Computed values

Calculations on Sc4IrCoPt2 in R-3m, rhombohedral (in the unit cell of Sc4IrCoNi2) with PBEsol yield a N(E) within ~0.2 eV of EF of 0.627 states/eV per atom, a spin polarization around the Fermi energy of -6.28 % and a highest spin magnetic moment among all atomic sites of 0.483 Bohr magnetons. Calculations on Rb6GaBAs4 in C2, monoclinic with PBEsol (remark: doubtful) yield a harmonic average of the effective mass of holes over crystal directions of 2.502 m₀.